Computed values

Task: estimate the r²SCAN result for tetragonal Fe2MnAl (space group I4mm).
Answer: percent a-axis strain at 1% volumetric strain 0.33 and percent c-axis strain at 1% volumetric strain 0.34

Q: What does r²SCAN give for weberite-type Ho3TaO7?
A: The maximum polar-mode LO frequency ω_LO is 899 cm⁻¹.